Relaxed structures from a DFT study of these cases:
- a 2-atom Re cluster on bare GaAs(110)
- a single Re adatom on bare GaAs(110)
- a 3-atom Re cluster on bare GaAs(110)
- a 4-atom Re cluster on bare GaAs(110)
- a 5-atom Re cluster on bare GaAs(110)
- a 6-atom Re cluster on bare GaAs(110)

They can include metastable forms and reference structures, such as a clean host or a free molecule. Learned potentials proposed many of the starting structures, and made any amorphous part.

A slab (As30Ga30Re5, net moment 1 μB), relaxed in r2SCAN+rVV10 with the first 24 atoms held:
65
Lattice="11.9803 0 0 0 11.2952 0 0 0 27" pbc="T T F"
As 1.997 1.584 2
As 5.99 1.584 2
As 9.984 1.584 2
As 1.997 7.231 2
As 5.99 7.231 2
As 9.984 7.231 2
Ga 0 0.396 2.671
Ga 3.993 0.396 2.671
Ga 7.987 0.396 2.671
Ga 0 6.044 2.671
Ga 3.993 6.044 2.671
Ga 7.987 6.044 2.671
Ga 1.997 2.787 4.159
Ga 5.99 2.787 4.159
Ga 9.984 2.787 4.159
As 0 4.21 4.238
As 3.993 4.21 4.238
As 7.987 4.21 4.238
Ga 1.997 8.434 4.159
Ga 5.99 8.434 4.159
Ga 9.984 8.434 4.159
As 0 9.858 4.238
As 3.993 9.858 4.238
As 7.987 9.858 4.238
As 2.004 1.313 6.15
Ga 7.939 0.06 6.201
As 9.999 1.399 6.205
Ga 3.982 5.619 6.243
Ga 0.039 5.737 6.162
As 2.044 7.103 6.158
As 5.932 1.511 6.29
Ga 7.959 5.621 6.27
As 5.992 7.072 6.255
As 9.959 7.065 6.265
Ga 0.006 11.213 6.264
Ga 4.048 11.216 6.279
Ga 2.075 2.75 8.044
Ga 9.818 2.79 8.174
As 0.2 9.705 8.183
As 8.044 9.955 8.178
As 7.873 4.27 8.304
Ga 6.14 8.416 8.338
Ga 10.047 8.534 8.262
As 4.025 9.711 8.253
Ga 5.841 2.952 8.381
As 3.812 4.415 8.388
As 0.456 4.772 8.423
Ga 2.196 7.937 8.479
Ga 7.959 0.564 9.658
Ga 4.195 0.249 9.773
Ga 11.937 0.162 9.804
Re 2.222 5.836 10.04
Re 11.029 3.727 10.172
Ga 4.428 6.705 10.379
As 5.976 1.658 10.498
Re 1.35 3.457 10.515
Ga 8.134 5.491 10.508
As 2.067 1.104 10.554
As 10.026 1.43 10.611
As 6.588 7.506 10.596
As 10.027 7.851 10.637
Ga 0.374 7.412 10.757
Re 10.494 5.55 11.512
Re 0.844 5.16 12.118
As 2.318 7.16 12.295

A slab (As30Ga30Re5, net moment 1 μB), relaxed in r2SCAN+rVV10 with the first 24 atoms held:
65
Lattice="11.9803 0 0 0 11.2952 0 0 0 27" pbc="T T F"
As 1.997 1.584 2
As 5.99 1.584 2
As 9.984 1.584 2
As 1.997 7.231 2
As 5.99 7.231 2
As 9.984 7.231 2
Ga 0 0.396 2.671
Ga 3.993 0.396 2.671
Ga 7.987 0.396 2.671
Ga 0 6.044 2.671
Ga 3.993 6.044 2.671
Ga 7.987 6.044 2.671
Ga 1.997 2.787 4.159
Ga 5.99 2.787 4.159
Ga 9.984 2.787 4.159
As 0 4.21 4.238
As 3.993 4.21 4.238
As 7.987 4.21 4.238
Ga 1.997 8.434 4.159
Ga 5.99 8.434 4.159
Ga 9.984 8.434 4.159
As 0 9.858 4.238
As 3.993 9.858 4.238
As 7.987 9.858 4.238
Ga 11.972 5.785 6.12
As 2.004 1.363 6.175
As 6.012 1.368 6.188
Ga 7.971 5.634 6.225
Ga 4.018 5.726 6.16
As 6.015 7.115 6.237
As 9.925 7.098 6.214
As 9.989 1.4 6.252
As 2.019 7.115 6.266
Ga 4.021 11.23 6.31
Ga 8.006 11.243 6.266
Ga 11.962 11.22 6.329
Ga 2.066 2.999 7.948
As 4.184 4.265 8.114
As 11.893 4.333 8.075
Ga 6.077 2.719 8.208
As 8.008 4.248 8.224
Ga 9.959 2.766 8.312
Ga 5.961 8.417 8.345
Ga 9.962 8.367 8.324
As 11.946 9.765 8.334
As 7.964 9.87 8.305
Ga 1.996 8.354 8.429
As 3.979 9.849 8.355
As 1.59 0.87 9.66
Ga 7.928 0.464 9.905
Ga 7.969 6.038 9.869
Re 0.81 3.416 10.243
Ga 4.172 5.726 10.192
Ga 11.907 5.862 10.263
Ga 4.181 11.178 10.449
As 5.891 1.741 10.457
Re 3.354 3.118 10.479
As 9.946 7.248 10.522
As 5.996 7.258 10.516
As 9.806 1.826 10.595
As 1.969 7.32 10.707
Ga 11.54 10.46 10.758
Re 0.173 1.536 11.489
Re 2.15 4.909 11.452
Re 2.696 1.34 11.794

A slab (As30Ga30Re5, net moment 1 μB), relaxed in r2SCAN+rVV10 with the first 24 atoms held:
65
Lattice="11.9803 0 0 0 11.2952 0 0 0 27" pbc="T T F"
As 1.997 1.584 2
As 5.99 1.584 2
As 9.984 1.584 2
As 1.997 7.231 2
As 5.99 7.231 2
As 9.984 7.231 2
Ga 0 0.396 2.671
Ga 3.993 0.396 2.671
Ga 7.987 0.396 2.671
Ga 0 6.044 2.671
Ga 3.993 6.044 2.671
Ga 7.987 6.044 2.671
Ga 1.997 2.787 4.159
Ga 5.99 2.787 4.159
Ga 9.984 2.787 4.159
As 0 4.21 4.238
As 3.993 4.21 4.238
As 7.987 4.21 4.238
Ga 1.997 8.434 4.159
Ga 5.99 8.434 4.159
Ga 9.984 8.434 4.159
As 0 9.858 4.238
As 3.993 9.858 4.238
As 7.987 9.858 4.238
Ga 3.979 0.058 6.174
Ga 8.023 0.096 6.177
As 5.972 1.471 6.212
As 10.054 1.458 6.205
Ga 8.059 5.627 6.219
As 5.964 6.958 6.185
As 10.021 7.061 6.207
As 1.974 1.445 6.274
Ga 0.009 5.571 6.282
Ga 3.918 5.582 6.263
As 1.964 7.105 6.289
Ga 11.976 11.239 6.305
As 7.529 9.56 7.938
As 8.063 4.189 8.224
Ga 5.366 8.121 8.234
As 3.865 10.041 8.18
Ga 10.079 2.727 8.344
Ga 6.021 2.795 8.328
As 4.026 4.229 8.332
Ga 2.051 2.712 8.424
As 0.066 4.201 8.388
Ga 1.908 8.553 8.374
As 11.858 9.937 8.39
Ga 10.257 8.002 8.505
Ga 7.877 0.688 8.764
Ga 8.065 6.243 9.392
Ga 0.007 6.41 9.564
Ga 4.005 6.303 9.655
Re 5.998 10.128 9.912
Re 8.287 8.516 10.108
As 6.002 1.442 10.451
As 9.844 1.359 10.492
As 2.043 7.351 10.521
Ga 3.851 11.237 10.472
Ga 0.503 0.028 10.665
As 2.204 1.681 10.688
As 5.864 7.85 10.807
Re 10.338 10.17 10.791
Re 7.908 11.045 11.107
As 10.242 7.609 11.425
Re 8.998 9.464 12.511

A slab (As30Ga30Re5, net moment 1 μB), relaxed in r2SCAN+rVV10 with the first 24 atoms held:
65
Lattice="11.9803 0 0 0 11.2952 0 0 0 27" pbc="T T F"
As 1.997 1.584 2
As 5.99 1.584 2
As 9.984 1.584 2
As 1.997 7.231 2
As 5.99 7.231 2
As 9.984 7.231 2
Ga 0 0.396 2.671
Ga 3.993 0.396 2.671
Ga 7.987 0.396 2.671
Ga 0 6.044 2.671
Ga 3.993 6.044 2.671
Ga 7.987 6.044 2.671
Ga 1.997 2.787 4.159
Ga 5.99 2.787 4.159
Ga 9.984 2.787 4.159
As 0 4.21 4.238
As 3.993 4.21 4.238
As 7.987 4.21 4.238
Ga 1.997 8.434 4.159
Ga 5.99 8.434 4.159
Ga 9.984 8.434 4.159
As 0 9.858 4.238
As 3.993 9.858 4.238
As 7.987 9.858 4.238
Ga 7.999 0.255 5.949
Ga 11.934 0.004 6.245
As 10.026 1.548 6.202
As 6.014 6.967 6.179
As 9.981 7.043 6.204
Ga 4.014 0.029 6.264
As 1.989 1.44 6.287
As 5.961 1.535 6.267
Ga 8.049 5.528 6.307
Ga 11.94 5.549 6.279
Ga 3.979 5.602 6.265
As 1.943 7.073 6.277
Ga 6.039 8.379 8.15
As 8.251 10.631 8.145
As 11.936 4.11 8.329
As 4.145 4.164 8.269
Ga 1.877 8.587 8.283
As 4.034 9.843 8.31
As 11.741 10.015 8.335
Ga 2.053 2.848 8.368
As 8.142 4.241 8.446
Ga 10.043 8.178 8.428
Ga 10.068 2.338 8.605
Ga 6.151 2.607 8.627
Ga 11.622 6.317 9.378
Ga 4.08 6.21 9.541
Ga 8.208 6.454 9.467
Re 6.816 0.387 9.77
Re 7.886 8.892 9.808
Re 9.714 11.286 9.99
Ga 4.236 0.487 10.073
Ga 0.087 0.608 10.298
As 1.905 7.09 10.335
As 2.206 1.732 10.543
As 5.931 7.341 10.755
Re 5.536 9.796 11.057
As 8.359 1.648 11.231
Ga 3.227 8.942 11.251
As 9.811 9.252 11.482
Re 7.78 10.594 11.844
As 5.859 10.406 13.34

A slab (As30Ga30Re5, net moment 1 μB), relaxed in PBEsol with the first 24 atoms held:
65
Lattice="11.9803 0 0 0 11.2952 0 0 0 27" pbc="T T F"
As 1.997 1.584 2
As 5.99 1.584 2
As 9.984 1.584 2
As 1.997 7.231 2
As 5.99 7.231 2
As 9.984 7.231 2
Ga 0 0.396 2.671
Ga 3.993 0.396 2.671
Ga 7.987 0.396 2.671
Ga 0 6.044 2.671
Ga 3.993 6.044 2.671
Ga 7.987 6.044 2.671
Ga 1.997 2.787 4.159
Ga 5.99 2.787 4.159
Ga 9.984 2.787 4.159
As 0 4.21 4.238
As 3.993 4.21 4.238
As 7.987 4.21 4.238
Ga 1.997 8.434 4.159
Ga 5.99 8.434 4.159
Ga 9.984 8.434 4.159
As 0 9.858 4.238
As 3.993 9.858 4.238
As 7.987 9.858 4.238
Ga 11.969 5.807 6.103
As 2.008 1.357 6.173
As 6.02 1.373 6.196
Ga 7.972 5.631 6.234
Ga 4.02 5.732 6.156
As 6.02 7.121 6.242
As 9.916 7.113 6.225
As 9.991 1.406 6.258
As 2.023 7.127 6.275
Ga 4.028 11.231 6.309
Ga 8.01 11.24 6.275
Ga 11.963 11.219 6.33
Ga 2.056 3.016 7.929
As 4.198 4.262 8.113
As 11.864 4.35 8.062
Ga 6.087 2.706 8.234
Ga 9.948 2.753 8.338
As 8.009 4.262 8.255
Ga 9.963 8.381 8.339
As 11.96 9.778 8.348
As 7.957 9.878 8.326
Ga 5.96 8.412 8.357
As 3.974 9.849 8.357
Ga 1.996 8.342 8.454
As 1.579 0.843 9.639
Ga 7.897 0.497 9.915
Ga 7.973 6.079 9.88
Re 0.771 3.403 10.205
Ga 4.17 5.706 10.201
Ga 11.89 5.86 10.259
Re 3.325 3.098 10.427
Ga 4.188 11.188 10.435
As 5.854 1.8 10.521
As 5.974 7.27 10.54
As 9.805 1.832 10.64
As 9.958 7.296 10.554
As 1.957 7.302 10.737
Ga 11.516 10.447 10.777
Re 2.126 4.885 11.42
Re 0.173 1.526 11.479
Re 2.687 1.333 11.77

A slab (As30Ga30Re5, net moment 1 μB), relaxed in rev-vdW-DF2 with the first 24 atoms held:
65
Lattice="11.9803 0 0 0 11.2952 0 0 0 27" pbc="T T F"
As 1.997 1.584 2
As 5.99 1.584 2
As 9.984 1.584 2
As 1.997 7.231 2
As 5.99 7.231 2
As 9.984 7.231 2
Ga 0 0.396 2.671
Ga 3.993 0.396 2.671
Ga 7.987 0.396 2.671
Ga 0 6.044 2.671
Ga 3.993 6.044 2.671
Ga 7.987 6.044 2.671
Ga 1.997 2.787 4.159
Ga 5.99 2.787 4.159
Ga 9.984 2.787 4.159
As 0 4.21 4.238
As 3.993 4.21 4.238
As 7.987 4.21 4.238
Ga 1.997 8.434 4.159
Ga 5.99 8.434 4.159
Ga 9.984 8.434 4.159
As 0 9.858 4.238
As 3.993 9.858 4.238
As 7.987 9.858 4.238
Ga 11.977 5.791 6.137
As 1.994 1.38 6.23
As 6.016 1.374 6.23
Ga 4.011 5.712 6.203
As 9.997 1.41 6.302
Ga 7.981 5.621 6.27
As 2.023 7.14 6.318
As 6.018 7.115 6.275
As 9.926 7.122 6.262
Ga 8.013 11.231 6.311
Ga 4.016 11.226 6.353
Ga 11.963 11.194 6.385
Ga 2.023 3.019 8.045
As 4.167 4.261 8.202
As 11.849 4.4 8.174
Ga 6.075 2.699 8.297
As 8.013 4.256 8.313
Ga 9.967 2.734 8.433
Ga 5.952 8.389 8.422
Ga 9.968 8.375 8.419
As 3.976 9.854 8.434
As 7.951 9.875 8.384
Ga 1.976 8.344 8.54
As 11.949 9.813 8.473
As 1.597 0.78 9.826
Ga 7.952 6.04 10.011
Ga 7.928 0.44 10.097
Ga 4.189 5.667 10.313
Re 0.722 3.416 10.359
Ga 11.866 5.895 10.41
As 5.878 1.855 10.624
Re 3.325 3.024 10.618
Ga 4.253 11.123 10.602
As 5.961 7.283 10.663
As 9.915 7.318 10.689
As 9.813 1.887 10.808
As 1.97 7.301 10.866
Ga 11.454 10.36 11.038
Re 0.204 1.538 11.649
Re 2.129 4.855 11.564
Re 2.721 1.263 11.972

A slab (As30Ga30Re5), relaxed in PBEsol with the first 24 atoms held:
65
Lattice="11.9803 0 0 0 11.2952 0 0 0 27" pbc="T T F"
As 1.997 1.584 2
As 5.99 1.584 2
As 9.984 1.584 2
As 1.997 7.231 2
As 5.99 7.231 2
As 9.984 7.231 2
Ga 0 0.396 2.671
Ga 3.993 0.396 2.671
Ga 7.987 0.396 2.671
Ga 0 6.044 2.671
Ga 3.993 6.044 2.671
Ga 7.987 6.044 2.671
Ga 1.997 2.787 4.159
Ga 5.99 2.787 4.159
Ga 9.984 2.787 4.159
As 0 4.21 4.238
As 3.993 4.21 4.238
As 7.987 4.21 4.238
Ga 1.997 8.434 4.159
Ga 5.99 8.434 4.159
Ga 9.984 8.434 4.159
As 0 9.858 4.238
As 3.993 9.858 4.238
As 7.987 9.858 4.238
Ga 7.963 0.107 6.14
Ga 3.974 0.063 6.17
As 5.945 1.501 6.234
As 10.047 1.452 6.244
Ga 0.064 5.615 6.249
Ga 8.065 5.638 6.223
As 6.014 7.047 6.229
As 10.047 7.054 6.202
As 1.955 1.448 6.276
Ga 3.979 5.63 6.252
As 2.01 7.127 6.28
Ga 11.971 11.209 6.334
As 8.068 4.16 8.212
As 7.597 10.031 8.239
As 3.829 10.139 8.234
As 4.008 4.274 8.323
Ga 5.346 8.18 8.279
Ga 2.066 2.724 8.42
Ga 5.932 2.781 8.396
Ga 10.259 2.825 8.376
As 0.167 4.325 8.364
Ga 10.183 8.098 8.445
Ga 1.971 8.534 8.375
As 11.912 9.906 8.44
Ga 8.152 1.331 8.652
Ga 8.021 6.263 9.309
Ga 0.05 6.476 9.644
Ga 4.027 6.322 9.664
Re 5.851 10.078 9.973
Re 8.257 8.534 10.064
Ga 3.792 0.026 10.547
As 6.073 1.369 10.514
As 10.06 1.446 10.553
As 2.093 7.42 10.568
As 2.232 1.852 10.739
Re 10.489 10.143 10.747
Re 8.066 11.087 10.661
Ga 0.556 0.161 10.777
As 5.898 7.761 10.802
As 10.384 7.679 11.254
Re 8.878 9.607 12.297

A slab (As30Ga30Re5, net moment 1 μB), relaxed in rev-vdW-DF2 with the first 24 atoms held:
65
Lattice="11.9803 0 0 0 11.2952 0 0 0 27" pbc="T T F"
As 1.997 1.584 2
As 5.99 1.584 2
As 9.984 1.584 2
As 1.997 7.231 2
As 5.99 7.231 2
As 9.984 7.231 2
Ga 0 0.396 2.671
Ga 3.993 0.396 2.671
Ga 7.987 0.396 2.671
Ga 0 6.044 2.671
Ga 3.993 6.044 2.671
Ga 7.987 6.044 2.671
Ga 1.997 2.787 4.159
Ga 5.99 2.787 4.159
Ga 9.984 2.787 4.159
As 0 4.21 4.238
As 3.993 4.21 4.238
As 7.987 4.21 4.238
Ga 1.997 8.434 4.159
Ga 5.99 8.434 4.159
Ga 9.984 8.434 4.159
As 0 9.858 4.238
As 3.993 9.858 4.238
As 7.987 9.858 4.238
Ga 8.016 0.135 6.151
Ga 7.959 5.697 6.234
As 9.991 7.078 6.221
As 1.975 1.352 6.313
As 5.951 1.503 6.258
As 10.069 1.467 6.254
Ga 0.004 5.59 6.312
Ga 3.988 5.656 6.277
As 1.975 7.128 6.335
Ga 4.025 11.257 6.264
As 5.967 7.158 6.412
Ga 11.954 11.172 6.359
As 7.363 9.591 7.961
As 4.092 9.818 8.248
As 3.915 4.147 8.289
As 8.066 4.245 8.278
Ga 10.074 2.756 8.408
Ga 6.008 2.855 8.415
As 0.06 4.222 8.426
Ga 1.967 2.614 8.459
Ga 10.098 8 8.548
Ga 1.967 8.533 8.489
As 11.872 9.896 8.5
Ga 7.818 0.734 8.722
Ga 5.737 7.592 9.131
Ga 11.896 6.455 9.634
Ga 3.784 6.142 9.676
Ga 8.095 6.16 9.745
Re 5.877 10.234 9.965
Re 8.071 8.554 10.14
As 9.922 1.404 10.58
As 5.975 1.489 10.562
As 1.975 7.336 10.701
Re 10.298 10.119 10.671
Ga 3.739 11.251 10.652
As 2.119 1.753 10.818
Ga 0.425 0.043 10.932
Re 7.995 11.153 11.094
As 10.206 7.644 11.516
As 6.425 9.063 12.091
Re 8.924 9.506 12.53

A slab (As30Ga30Re6), relaxed in r2SCAN+rVV10 with the first 24 atoms held:
66
Lattice="11.9803 0 0 0 11.2952 0 0 0 27" pbc="T T F"
As 1.997 1.584 2
As 5.99 1.584 2
As 9.984 1.584 2
As 1.997 7.231 2
As 5.99 7.231 2
As 9.984 7.231 2
Ga 0 0.396 2.671
Ga 3.993 0.396 2.671
Ga 7.987 0.396 2.671
Ga 0 6.044 2.671
Ga 3.993 6.044 2.671
Ga 7.987 6.044 2.671
Ga 1.997 2.787 4.159
Ga 5.99 2.787 4.159
Ga 9.984 2.787 4.159
As 0 4.21 4.238
As 3.993 4.21 4.238
As 7.987 4.21 4.238
Ga 1.997 8.434 4.159
Ga 5.99 8.434 4.159
Ga 9.984 8.434 4.159
As 0 9.858 4.238
As 3.993 9.858 4.238
As 7.987 9.858 4.238
Ga 3.976 0.115 6.148
Ga 8.011 0.122 6.14
As 5.993 7.009 6.103
As 1.994 7.01 6.212
As 9.992 7.013 6.211
Ga 0.004 11.276 6.247
As 1.959 1.476 6.261
As 5.993 1.485 6.28
As 10.031 1.477 6.26
Ga 0.001 5.573 6.282
Ga 3.975 5.557 6.333
Ga 8.012 5.558 6.333
Ga 5.99 8.74 7.82
As 3.832 9.91 8.1
As 8.139 9.919 8.091
As 0.002 9.847 8.239
Ga 1.954 8.341 8.259
Ga 10.022 8.35 8.255
Ga 2.027 2.771 8.396
Ga 9.961 2.781 8.389
Ga 5.996 2.862 8.358
As 0 4.234 8.351
As 3.966 4.252 8.443
As 8.022 4.26 8.445
As 5.99 6.672 9.23
Ga 11.97 6.23 9.838
Ga 0.002 0.359 9.852
Ga 3.848 0.056 10.123
Ga 8.131 0.061 10.114
Re 7.263 8.711 10.349
Re 4.726 8.712 10.351
As 1.985 1.535 10.541
As 5.988 1.524 10.532
As 9.997 1.532 10.534
As 2.07 7.351 10.536
As 9.894 7.377 10.537
Ga 3.963 5.658 10.673
Ga 8.018 5.665 10.679
Re 5.995 10.513 11.434
Re 5.988 6.975 11.7
Re 4.821 8.812 12.841
Re 7.162 8.813 12.842

A slab (As30Ga30Re6, net moment 2 μB), relaxed in r2SCAN+rVV10 with the first 24 atoms held:
66
Lattice="11.9803 0 0 0 11.2952 0 0 0 27" pbc="T T F"
As 1.997 1.584 2
As 5.99 1.584 2
As 9.984 1.584 2
As 1.997 7.231 2
As 5.99 7.231 2
As 9.984 7.231 2
Ga 0 0.396 2.671
Ga 3.993 0.396 2.671
Ga 7.987 0.396 2.671
Ga 0 6.044 2.671
Ga 3.993 6.044 2.671
Ga 7.987 6.044 2.671
Ga 1.997 2.787 4.159
Ga 5.99 2.787 4.159
Ga 9.984 2.787 4.159
As 0 4.21 4.238
As 3.993 4.21 4.238
As 7.987 4.21 4.238
Ga 1.997 8.434 4.159
Ga 5.99 8.434 4.159
Ga 9.984 8.434 4.159
As 0 9.858 4.238
As 3.993 9.858 4.238
As 7.987 9.858 4.238
As 9.984 1.3 6.084
Ga 0 5.694 6.206
Ga 7.987 5.694 6.206
As 2.037 7.069 6.223
As 5.95 7.069 6.223
As 2.003 1.443 6.256
As 5.984 1.443 6.256
Ga 3.993 5.597 6.252
As 9.983 7.099 6.25
Ga 0.066 11.242 6.284
Ga 7.921 11.242 6.284
Ga 3.994 11.288 6.273
Ga 9.984 2.91 7.821
As 8.001 4.311 8.222
As 11.966 4.311 8.223
Ga 1.945 2.803 8.329
Ga 6.042 2.803 8.329
As 3.994 4.214 8.278
Ga 2.056 8.391 8.303
Ga 5.931 8.391 8.304
As 0.055 9.774 8.265
As 7.931 9.774 8.265
As 3.993 9.96 8.338
Ga 9.983 8.395 8.366
As 9.984 0.946 9.502
Ga 3.994 6.076 9.849
Ga 3.993 0.55 10.01
Ga 0.189 5.715 10.283
Ga 7.801 5.716 10.281
Re 9.984 3.39 10.432
Ga 0.318 10.938 10.395
Ga 7.67 10.939 10.394
As 1.892 1.713 10.535
As 6.094 1.713 10.534
As 2.035 7.293 10.488
As 5.954 7.292 10.489
As 9.985 7.284 10.617
Re 8.814 1.452 11.629
Re 11.155 1.452 11.628
Re 8.162 3.854 11.976
Re 11.807 3.853 11.976
Re 9.984 5.319 12.096

A slab (As30Ga30Re6), relaxed in r2SCAN+rVV10 with the first 24 atoms held:
66
Lattice="11.9803 0 0 0 11.2952 0 0 0 27" pbc="T T F"
As 1.997 1.584 2
As 5.99 1.584 2
As 9.984 1.584 2
As 1.997 7.231 2
As 5.99 7.231 2
As 9.984 7.231 2
Ga 0 0.396 2.671
Ga 3.993 0.396 2.671
Ga 7.987 0.396 2.671
Ga 0 6.044 2.671
Ga 3.993 6.044 2.671
Ga 7.987 6.044 2.671
Ga 1.997 2.787 4.159
Ga 5.99 2.787 4.159
Ga 9.984 2.787 4.159
As 0 4.21 4.238
As 3.993 4.21 4.238
As 7.987 4.21 4.238
Ga 1.997 8.434 4.159
Ga 5.99 8.434 4.159
Ga 9.984 8.434 4.159
As 0 9.858 4.238
As 3.993 9.858 4.238
As 7.987 9.858 4.238
As 5.992 1.282 6.075
Ga 0.001 5.608 6.243
Ga 3.991 5.712 6.191
Ga 7.989 5.713 6.187
As 1.956 7.083 6.234
As 10.027 7.082 6.23
As 1.99 1.434 6.256
As 9.995 1.434 6.257
As 5.99 7.113 6.253
Ga 3.924 11.23 6.293
Ga 8.061 11.233 6.289
Ga 0.003 11.268 6.292
Ga 5.988 2.894 7.804
As 0 4.202 8.247
As 4.011 4.299 8.178
As 7.966 4.304 8.174
Ga 2.043 2.795 8.322
Ga 9.933 2.801 8.324
Ga 1.943 8.38 8.341
Ga 10.044 8.382 8.334
As 3.93 9.787 8.299
As 8.054 9.785 8.289
Ga 5.991 8.421 8.368
As 0.001 9.956 8.381
As 5.986 0.973 9.513
Ga 0.003 6.022 9.849
Ga 11.97 0.58 10.049
Ga 3.898 5.713 10.214
Ga 8.091 5.729 10.201
Re 5.994 3.457 10.391
Ga 3.696 10.985 10.428
Ga 8.271 10.966 10.424
As 2.101 1.737 10.535
As 9.865 1.75 10.541
As 1.979 7.214 10.508
As 10.009 7.221 10.504
As 5.993 7.3 10.615
Re 4.823 1.548 11.622
Re 7.177 1.548 11.609
Re 4.159 3.881 11.977
Re 7.854 3.881 11.953
Re 6.009 5.318 12.127

A slab (As30Ga30Re6, net moment 2 μB), relaxed in r2SCAN+rVV10 with the first 24 atoms held:
66
Lattice="11.9803 0 0 0 11.2952 0 0 0 27" pbc="T T F"
As 1.997 1.584 2
As 5.99 1.584 2
As 9.984 1.584 2
As 1.997 7.231 2
As 5.99 7.231 2
As 9.984 7.231 2
Ga 0 0.396 2.671
Ga 3.993 0.396 2.671
Ga 7.987 0.396 2.671
Ga 0 6.044 2.671
Ga 3.993 6.044 2.671
Ga 7.987 6.044 2.671
Ga 1.997 2.787 4.159
Ga 5.99 2.787 4.159
Ga 9.984 2.787 4.159
As 0 4.21 4.238
As 3.993 4.21 4.238
As 7.987 4.21 4.238
Ga 1.997 8.434 4.159
Ga 5.99 8.434 4.159
Ga 9.984 8.434 4.159
As 0 9.858 4.238
As 3.993 9.858 4.238
As 7.987 9.858 4.238
Ga 3.968 5.848 6.045
As 2.024 1.356 6.137
Ga 11.883 5.769 6.117
As 1.93 7.135 6.23
As 6.057 7.084 6.231
As 9.888 7.124 6.244
As 6.008 1.375 6.291
As 9.979 1.389 6.264
Ga 7.98 5.55 6.291
Ga 4.039 11.202 6.347
Ga 8.004 11.189 6.349
Ga 11.968 11.255 6.254
Ga 1.961 3.104 7.805
As 4.197 4.445 7.975
As 11.919 4.365 8.028
As 0.007 9.747 8.242
Ga 10.093 2.773 8.311
As 8.003 4.102 8.338
Ga 5.916 2.737 8.355
Ga 2.07 8.331 8.396
Ga 6.151 8.346 8.362
Ga 9.922 8.38 8.398
As 4.113 9.699 8.368
As 8.023 9.952 8.463
As 2.359 0.931 9.474
Ga 11.927 0.33 9.716
Ga 8.142 5.956 9.908
Re 3.338 3.206 9.995
Ga 0.091 5.594 10.126
Ga 4.257 5.732 10.193
As 10.163 7.098 10.521
As 6.162 7.167 10.542
As 2.191 7.198 10.625
As 10.523 1.946 10.671
As 5.623 1.952 10.799
Ga 4.002 10.502 10.755
Ga 8.002 0.049 10.874
Re 1.127 2.584 11.131
Re 2.178 4.785 11.516
Re 3.269 1.423 11.816
Re 4.301 3.624 12.285
Re 2.17 3.043 13.275

A slab (As30Ga30Re6), relaxed in r2SCAN+rVV10 with the first 24 atoms held:
66
Lattice="11.9803 0 0 0 11.2952 0 0 0 27" pbc="T T F"
As 1.997 1.584 2
As 5.99 1.584 2
As 9.984 1.584 2
As 1.997 7.231 2
As 5.99 7.231 2
As 9.984 7.231 2
Ga 0 0.396 2.671
Ga 3.993 0.396 2.671
Ga 7.987 0.396 2.671
Ga 0 6.044 2.671
Ga 3.993 6.044 2.671
Ga 7.987 6.044 2.671
Ga 1.997 2.787 4.159
Ga 5.99 2.787 4.159
Ga 9.984 2.787 4.159
As 0 4.21 4.238
As 3.993 4.21 4.238
As 7.987 4.21 4.238
Ga 1.997 8.434 4.159
Ga 5.99 8.434 4.159
Ga 9.984 8.434 4.159
As 0 9.858 4.238
As 3.993 9.858 4.238
As 7.987 9.858 4.238
As 2.006 1.262 6.116
As 5.994 1.408 6.233
As 9.979 1.417 6.223
Ga -0.001 5.724 6.199
Ga 4.003 5.685 6.207
Ga 7.974 5.656 6.233
As 2.011 7.099 6.226
As 6.011 7.122 6.263
As 9.949 7.117 6.252
Ga 4.053 11.2 6.263
Ga 11.928 11.208 6.273
Ga 7.991 11.272 6.271
As 3.9 4.194 8.112
As 11.957 4.293 8.121
Ga 10 2.855 8.221
As 7.947 4.236 8.233
Ga 2.098 2.116 8.312
Ga 5.933 2.804 8.27
Ga 2.013 8.404 8.316
As 4.028 9.823 8.289
As 11.965 9.787 8.274
Ga 6.031 8.447 8.389
Ga 9.94 8.433 8.372
As 8.006 10.017 8.399
Ga 0.217 0.259 9.905
Re 1.787 4.103 9.907
Ga 7.94 6.044 9.854
Ga 3.87 0.223 10.042
Ga 8.136 0.702 9.969
Ga 4.149 5.644 10.144
Ga 11.609 5.624 10.305
As 1.95 6.944 10.337
As 10.292 1.773 10.409
As 5.921 1.634 10.457
As 5.961 7.216 10.524
As 9.885 7.282 10.556
Re 2.05 1.682 10.805
Re 3.889 3.223 11.307
Re 0.309 3.36 11.653
Re 2.282 4.955 12.137
As 0.547 1.075 12.768
Re 2.344 2.772 13.099

A slab (As30Ga30Re6), relaxed in PBEsol with the first 24 atoms held:
66
Lattice="11.9803 0 0 0 11.2952 0 0 0 27" pbc="T T F"
As 1.997 1.584 2
As 5.99 1.584 2
As 9.984 1.584 2
As 1.997 7.231 2
As 5.99 7.231 2
As 9.984 7.231 2
Ga 0 0.396 2.671
Ga 3.993 0.396 2.671
Ga 7.987 0.396 2.671
Ga 0 6.044 2.671
Ga 3.993 6.044 2.671
Ga 7.987 6.044 2.671
Ga 1.997 2.787 4.159
Ga 5.99 2.787 4.159
Ga 9.984 2.787 4.159
As 0 4.21 4.238
As 3.993 4.21 4.238
As 7.987 4.21 4.238
Ga 1.997 8.434 4.159
Ga 5.99 8.434 4.159
Ga 9.984 8.434 4.159
As 0 9.858 4.238
As 3.993 9.858 4.238
As 7.987 9.858 4.238
As 9.979 1.25 6.049
Ga 0.005 5.725 6.178
Ga 7.982 5.719 6.187
As 2.053 7.091 6.242
As 5.938 7.092 6.245
As 9.983 7.118 6.244
As 2.016 1.447 6.277
As 5.969 1.446 6.274
Ga 3.996 5.601 6.251
Ga 0.089 11.237 6.286
Ga 7.893 11.233 6.289
Ga 3.991 11.252 6.328
Ga 9.981 2.857 7.771
As 8.027 4.306 8.181
As 11.942 4.301 8.158
As 3.998 4.195 8.267
As 0.08 9.772 8.275
As 7.903 9.776 8.282
Ga 1.937 2.807 8.359
Ga 6.058 2.801 8.357
Ga 2.09 8.389 8.356
Ga 5.892 8.392 8.359
Ga 9.98 8.423 8.356
As 3.99 10.029 8.486
As 9.993 0.888 9.476
Ga 3.99 6.031 9.859
Ga 0.047 5.748 10.157
Ga 7.915 5.737 10.201
Ga 3.995 0.76 10.261
Re 10 3.415 10.323
As 1.995 7.211 10.536
As 5.976 7.221 10.538
Ga 0.267 10.856 10.473
Ga 7.713 10.889 10.463
As 6.241 1.878 10.635
As 9.974 7.315 10.627
As 1.771 1.921 10.655
Re 8.801 1.518 11.544
Re 11.216 1.53 11.528
Re 11.904 3.829 11.842
Re 8.135 3.821 11.875
Re 10.016 5.284 12.05
